Calculated properties

## BaMg2InGa [I4mm]
HSEsol results
electronic density of states near the Fermi level (within about 0.4 eV): 0.432 states/eV per atom

## Mo4SSeTe6 [Cm], neutral vacant Te site (VTe) (site 5 of 6), 24-atom supercell, referenced to the pure elements
optB88-vdW results
remark: doubtful: it includes the strain energy of another functional's geometry
defect formation enthalpy ΔHf: 2.1 eV

## ZrRh8Sb2 [Immm], (001) face, 18.2 Å thick film
HSEsol results
electronic density of states near the Fermi level (within about 0.2 eV): 0.639 states/eV per atom

## TaRuRhGe [I-4m2]
PET-OMat-S (machine-learned potential) results
remark: without LO-TO splitting
highest Γ-point phonon frequency: 216 cm⁻¹

## AgVF6 [C2/m]
MS1 results
calculated band gap: 1.1 eV

## hafnium dioxide (HfO2) [P42/nmc], W-on-Hf substitution (WHf), 25% W-doped
r²SCAN+rVV10 results
net spin magnetisation per cell: 2 Bohr magnetons
max. atomic spin moment ms: 1.114 Bohr magnetons

## Ti4BiN2S [P-6m2], (11-20) surface, 6.4 Å film
PET-OMAD-S (machine-learned potential) results
surface energy: 1.5 J/m2

## YWO4 [Cmmm], (010) face, 13.8 Å thick film
DFT-r2SCAN results
⟨dNN⟩: 1.998 Å
film thickness t from the outermost nuclear positions: 12.92 Å
separation of the closest pair of atoms: 1.889 Å

## Ir2Si [Pnma], (001) face, 7.6 Å thick film
DFT (LDA) results
electronic density of states near the Fermi level (within about 0.2 eV): 0.659 states/eV per atom

## RuIrCo3, (010)-oriented film, ≈7-Å-thick layer with the outermost Co substituted by Mn, indices in the ordered crystal's lattice basis
DFT-PBEsol results
remark: doubtful
electronic density of states near the Fermi level (within about 0.2 eV): 1.364 states/eV per atom
spin polarisation of the electronic states near the Fermi level: 5.33 %
max. atomic spin moment ms: 3.134 Bohr magnetons

## Ru2CoAl2 [I4/mmm], (101) face, 9.0 Å thick film
DFT-HSE06 results
calculated band gap: 0.0 eV

## Ti2Sn3SSe9 [P1], Bi substituting for Se (site 6 of 9), 1 in 18
HSE06+D3(BJ) results
energy of substitution: 0.9 eV

## HfV2WO10 [P4], neutral O interstitial, 28-atom cell, from the pure elements
DFT-PBEsol results
defect formation enthalpy ΔHf: 0.3 eV

## Ni3Zn4 [P63/m], In substituting for Zn (next to 9 Ni and 3 Zn), 1 in 16
r²SCAN+SOC results
remark: doubtful: it includes the strain energy of another functional's geometry
energy of substitution: 0.3 eV

## Zr4CuGa [I422], neutral Zr-on-Ga antisite (ZrGa), supercell of 24 atoms
DFT-PBEsol results
electronic density of states near the Fermi level (within about 0.4 eV): 1.000 states/eV per atom

## GeSb2Te4, sheet
DFT-PBEsol results
calculated largest energy gap near the Fermi level: 0.331 eV
calculated highest occupied to lowest unoccupied eigenvalue gap: 0.331 eV

## CoFCl [P21/m], two-dimensional crystal, number of layers: 2
mTASK results
E_vac − E_CBM: 3.7 eV

## SbAsO3 [P21/c], two-dimensional crystal, number of layers: 2
DFT (LDA) results
E_vac − E_VBM: 6.1 eV

## CuP2BiSe6 [R-3], two-dimensional crystal, layer number N = 1
r²SCAN+D3(BJ) results
remark: doubtful
E_vac − E_VBM: 6.0 eV

## La2Au4Al3Si [P-4m2], neutral Au vacancy (site 1 of 3), 30-atom cell, from the pure elements
SevenNet-l3i5 (machine-learned potential) results
defect formation enthalpy ΔHf: 1.5 eV

## MoPd6Zn [P4/mmm], neutral Zn-on-Mo antisite (ZnMo), supercell of 32 atoms
DFT-r2SCAN results
electronic density of states near the Fermi level (within about 0.4 eV): 0.637 states/eV per atom

## BaMnPF [P4/nmm], (100) surface, 5.9 Å film
DFT-r2SCAN results
magnetic moment per atom: 0.8 μ_B/atom

## Hf2Ti4NbN7 [I4mm]
DFT (LDA) results
electronic density of states near the Fermi level (within about 0.4 eV): 0.412 states/eV per atom

## Y3NiGa3Sn2 [P31m], neutral Ga-on-Sn antisite, 27-atom cell
DFT-HSE06 results
electronic density of states near the Fermi level (within about 0.4 eV): 0.382 states/eV per atom

## Ru4Ni3, (100)-oriented film, t_film ≈ 8 Å, surface ∥ parent {221}_cubic
HISS results
electronic density of states near the Fermi level (within about 0.2 eV): 0.834 states/eV per atom

## Ti8N4O [P-4m2], neutral Ti vacancy (next to 1 N and 2 O), 26-atom cell
DFT-PBEsol results
electronic density of states near the Fermi level (within about 0.4 eV): 0.598 states/eV per atom

## akimotoite (magnesium metasilicate) [R-3], Re-on-Mg substitution (ReMg), 1/14 substitution
BLYP results
remark: doubtful: differences from other cells or methods may come from unequal k-meshes, smearings or other settings
max. atomic spin moment ms: 0.755 Bohr magnetons

## ZrCoSi [P4/nmm]
v2-sregTM results
calculated band gap: 0.0 eV

## Mg3HgTe2Se2 [Cmm2]
DFT-PBEsol results
longitudinal acoustic velocity (polycrystalline average): 3.524 km/s
aggregate shear-wave velocity VS: 1.667 km/s
elastic-constant Debye temperature TD: 179.6 K

## La3GaO [P4/mmm]
DFT-PBEsol results
incompressibility: 59 GPa

## Ni8AgCu4Sn3 [Pmmm], Ge-on-Sn substitution (GeSn) (site 1 of 2), 1/6 substitution
DFT (LDA) results
electronic density of states near the Fermi level (within about 0.4 eV): 0.490 states/eV per atom

## RbCaVCl6 [P312]
Hartree-Fock results
max. atomic spin moment ms: 1.936 Bohr magnetons